Simulation summary

[r²SCAN] α-quartz silicon dioxide, As–S complex (AsSi–SO), defect charge of +1: O Bader charge (one atom, 3.2 Å from the defect center) = -1.61 e, Si Bader charge (one atom, 3.4 Å from the defect center) = 3.22 e, O Bader charge (one atom, 3.5 Å from the defect center) = -1.61 e, ⟨q_Bader⟩ over 2 O atoms at 3.6 Å from the defect centre = -1.61 e, Si Bader charge (one atom, 3.7 Å from the defect center) = 3.23 e, O Bader charge (one atom, 3.7 Å from the defect center) = -1.62 e